Calculated properties

revTPSS gives monoclinic Sn2GeCSi4O16 [C2] (remark: doubtful: it includes the strain energy of another functional's geometry) a mixing enthalpy with respect to C2 SnGeSi2O8 and C2 SnCSi2O8 of 0.032 meV per atom.